formula & case & theory & remark & result \\
\hline
Si(100)-2×1 slab with the dangling bond of every dimer atom saturated by one H & reaction Si-H* + Al(acac)3 → Si-Al(acac)2* + Hacac (ligand exchange on a hydrogen-ended surface), cell area 1.18 nm² & HSE06-D3(BJ)//r2SCAN+rVV10 with a ωB97M-V cluster correction & not checked against measurements; includes a rearrangement after desorption & E_des of the gas-phase product -0.04 eV \\
4H-SiC(0001), with one OH on each top Si atom & reaction O-H* + SiH3(NiPr2) → O-SiH3* + HNiPr2 (first ligand exchange), 0.98 nm² cell & rev-vdW-DF2//r2SCAN+rVV10 & not checked against measurements; includes a rearrangement after desorption; on the hexagonally stacked one of this polytype's two terraces; the by-product is still bonded & desorption energy of the gas-phase product -0.34 eV \\